Simulation summary

1. As2Te2S (R-3m), neutral As vacancy, As-rich: r²SCAN+rVV10 formation energy before relaxation 2.07 eV
2. NaBa₃TaO₆ (R3̄c), point defect Ti_Ta: r²SCAN with HSE06 band edges (+/0) charge transition level above the VBM 1.03 eV, (+/0) charge transition level below the CBM 3.89 eV, (0/-) charge transition level above the VBM 1.18 eV, (0/-) charge transition level below the CBM 3.74 eV
3. HfSnO₄ (Cmmm), point defect Er_Hf: r²SCAN with HSE06 band edges (remark: further charges may be stable) luminescence band width at room temperature for capture of an electron by the defect with charge 0 0.66 eV
4. Sr₂MgZn₄Sn₃ (P4̄m2), (001) surface plane, top layer Zn, then MgSn: DFT (r2SCAN) vacuum work function 3.87 eV
5. lithium hexahydroxostannate (P2₁/c), (010) surface plane, top layer H, then a half-occupied layer of Li₂O₄H₂, H, O and Sn, from the bulk band edges: DFT (r2SCAN) CBM depth below vacuum 1.86 eV
6. Ga1.5Ag0.5O3 (C2/m), random alloy: DFT (r2SCAN) (remark: The cell didn't keep the structure that is given, since its atoms moved up to 0.9 Å from their sites, so its values are those of a distorted form) cell volume per atom 11.1 Å^3/atom
7. TaVO4 (P21/c), (10-1) surface, ending in 2 O over TaV: r²SCAN+U atom-projected moment m of the V atoms closest to the surface 1.50 μ_B
8. monoclinic hafnia, S_O–Vac_Hf pair: hybrid DFT (HSE06) (remark: S_O–v_Hf can rearrange into a lower defect) metastable (3+/2+) charge transition level above the VBM 0.41 eV, metastable (3+/2+) charge transition level below the CBM 5.28 eV, metastable (2+/+) charge transition level above the VBM 4.32 eV, metastable (2+/+) charge transition level below the CBM 1.37 eV, metastable (-/2-) charge transition level above the VBM 2.93 eV, metastable (-/2-) charge transition level below the CBM 2.76 eV